DFT results

[PBE+D3(BJ)] rhombohedral TiPS3 (space group R-3, #148): density of states at the Fermi level = 0.574 states/eV per atom